hexagonal Ag1 Au3 In3 Pd2 (P-62m) was studied in r²SCAN, where its unscreened Drude plasma energy equals 6.51 eV, its minimum unscreened ħω_p over polarizations equals 6.12 eV, its plasmonic quality factor −ε_1/ε_2 at 633 nm equals 1.4, its opaque-surface solar absorptance α_sol equals 26 %, its daylight transmittance of a 10 nm film equals 40 % and its width of the hyperbolic frequency range equals 0.00 eV.
Within r²SCAN, Pd3Ge (Immm) is found to have a mean Pd Bader volume of 15.8 Å3 and a mean Ge Bader volume of 12.5 Å3.
Ba2AuSb2 (C2/m) was studied in r²SCAN+rVV10, where its Ba 5d projected DOS at the Fermi level (states/eV per Ba atom) equals 0.046, its Au 5d projected DOS at the Fermi level (states/eV per Au atom) equals 0.010, its Sb 5s projected DOS at the Fermi level (states/eV per Sb atom) equals 0.010 and its Sb 5p projected DOS at the Fermi level (states/eV per Sb atom) equals 0.040.
Ca3Ni6RuB2 (R-3m) was studied in r²SCAN, where its color coordinate L* equals 78, its a* equals 4, its CIELAB yellow-blue coordinate b* equals 4 and its CIELAB chroma C* equals 6.
orthorhombic Br3 Cl1 Mn1 Tl2 (Immm) was studied in r²SCAN+U+rVV10 shifted to the HSE06 gap, where its index of refraction for a-polarized light (589 nm) equals 2.13, its n (E ∥ b, λ = 589 nm) equals 2.13 and its n_c(589 nm) equals 2.19.
rhombohedral Bi1 F6 K2 Tl1 (R3) was studied in r²SCAN, where its mean K Bader volume equals 20.7 Å3, its mean Tl Bader volume equals 31.9 Å3, its mean Bi Bader volume equals 19.9 Å3 and its mean F Bader volume equals 18.0 Å3.
tetragonal Ag3 Te2 (P4mm) was studied in r²SCAN+rVV10, where its ε_2^inter(0.5 eV) equals 41, its ε_2^inter(0.75 eV) equals 9.0, its ε_2^inter(1 eV) equals 6.3, its ε_2^inter(1.25 eV) equals 7.5, its ε_2^inter(1.5 eV) equals 7.3 and its ε_2^inter(2 eV) equals 3.5.
Within r²SCAN, monoclinic C1 N6 Si4 Y2 (P21/c) is found to have a dE_g/dP of 22.3 meV/GPa, a theoretical dE_g/d ln V of -3.91 eV, a theoretical a_V (lowest direct gap) of -4.85 eV and a bulk modulus of 175 GPa.
Within r²SCAN+rVV10, monoclinic Na1 S6 Tl3 U2 (C2/m) is found to have a mean Bader charge on sodium atoms of 0.86 e, a mean Bader charge on thallium atoms of 0.60 e, a mean Bader charge on uranium atoms of 2.07 e and a mean Bader charge on sulfur atoms of -1.14 e.
monoclinic Au8 Bi3 Ge3 (C2/m) was studied in r²SCAN, where its density of states at the Fermi level equals 0.41 per eV per atom.
Within r²SCAN, GdTl3 (Pm-3m) is found to have a D(E_F) with spin-orbit interaction of 0.60 per eV per atom.
Within r²SCAN + SOC, orthorhombic Ag2 Ge1 O4 Sr1 (I222) is found to have a valence-band spin-splitting energy of 0.00 meV and a magnitude of the conduction-band spin splitting of 0.00 meV.